Computed values

1. Hf5Al2N3 (R-3m): the Boltzmann equation for a metal (on r²SCAN's electron-phonon coupling, with PBEsol's spin-orbit correction) mean free path of electrons at 300 K in r2SCAN, with any correction for spin-orbit coupling 5.5 nm, phonon-limited resistivity at 300 K in r2SCAN, with any correction for spin-orbit coupling 41.04 μΩ cm, resistivity at 300 K of a square wire 8 nm wide in r2SCAN, with any correction for spin-orbit coupling 53.9 μΩ cm, Drude lifetime of the electrons at 300 K in r2SCAN, with any correction for spin-orbit coupling 11.6 fs, ratio of the highest to the lowest resistivity by direction in r2SCAN, with any correction for spin-orbit coupling 1.59, phonon-limited resistivity at 300 K along the best direction in r2SCAN, with any correction for spin-orbit coupling 35.97 μΩ cm
2. Ru2VTa3 (Cmmm): the Boltzmann equation for a metal (on r²SCAN's electron-phonon coupling, with PBEsol's spin-orbit correction) mean free path of electrons at 300 K in r2SCAN, with any correction for spin-orbit coupling 7.8 nm, phonon-limited resistivity at 300 K in r2SCAN, with any correction for spin-orbit coupling 39.16 μΩ cm, resistivity at 300 K of a square wire 8 nm wide in r2SCAN, with any correction for spin-orbit coupling 62.2 μΩ cm, Drude lifetime of the electrons at 300 K 16.9 fs, ratio of the highest to the lowest resistivity by direction in r2SCAN, with any correction for spin-orbit coupling 1.15, phonon-limited resistivity at 300 K along the best direction in r2SCAN, with any correction for spin-orbit coupling 36.93 μΩ cm